With r2SCAN meta-GGA, we obtain for an O atom (neighbours Ga at 1.84 Å (which has 4 O), Ga at 1.91 Å (3 O), Ga at 1.96 Å (5 O); 3.35 Å from the defect) at an O vacancy holding one H (charge -1; as H on metal; the missing O was bonded to 3 Ga; nearest metals Ga at 1.6 Å, Ga at 1.8 Å, Ga at 2.1 Å, Ga at 3.4 Å and Ga at 3.4 Å) in amorphous Ga-Zn oxide (Ga:Zn = 5:1) (remark: such values missed their lab check; a learned potential made the glass; metals trap two of the electrons, and in HSE06 such forms are almost never as stable as charge +1) a ¹⁷O QCC (C_Q) of 5.14 MHz and an electric field gradient asymmetry parameter of 0.32.